{"formula": "Sr4Ni4Sn7Si", "sg": "Cm", "xc": "AM05", "remark": "doubtful: it includes the strain energy of another functional's geometry", "SrNiSi₂–SrNiSn₂ mixing energy (Cmcm endmembers as reference) [meV atom⁻¹]": 21.61}